Computed values

[DFT (r2SCAN)] hexagonal Ca2 O4 Si1 in P6₃mc: mass per unit volume = 2.958 g/cm³, mean nearest-neighbour distance = 1.774 angstrom, unit-cell parameter a = 5.452 angstrom, lattice constant c = 7.513 angstrom, shortest interatomic distance involving Ca = 2.021 angstrom; vs lab value: density = 3.053 g/cm³ (α, single crystal, single-crystal diffraction), a = 5.419, c = 7.023 Å (α)
[DFT (r2SCAN)] tetragonal La1 Lu1 Mg1 O4 in I4mm: unit-cell parameter a = 3.815 angstrom, lattice constant c = 12.07 angstrom, mass per unit volume = 7.602 g/cm³, mean nearest-neighbour distance = 2.054 angstrom
[DFT (r2SCAN)] orthorhombic Fe1 Mn1 Ni6 in Cmmm: calculated energy gap = 0.00 eV
[Tersoff (force field)] SiGe7 in P3m1, -3% uniaxial strain along [0001]: frequency of the lowest Γ-point optical mode (negative values denote imaginary frequencies) = 71.34 cm-1
[DFT (PBE)] Sb2 Te3, two-dimensional structure, uniaxial strain ε_xx = -0.8%, x ∥ shortest lattice vector: mean nearest-neighbour distance = 3.048 angstrom, thickness excluding van der Waals radii = 7.432 angstrom, shortest bond length from Te to its first coordination sphere = 3.013 angstrom, distance from Te to its farthest first-shell neighbor = 3.190 angstrom, resulting in-plane strain in the transverse direction = 0.192 %
[DFT-LDA] α-cristobalite-like CO₂ in P4₁2₁2, under biaxial strain of -3.6% in the (001) plane: average electron effective mass = 0.84 m0
[rev-vdW-DF2] hexagonal Br1 Ga2 Sb1 in P6̄m2: atomic volume = 30.3 Å^3/atom
[PBE0@PBE] orthorhombic As2 Ca2 O1 Sr2 in Cmm2, under biaxial strain of +1% in the (100) plane: calculated direct band gap = 2.852 eV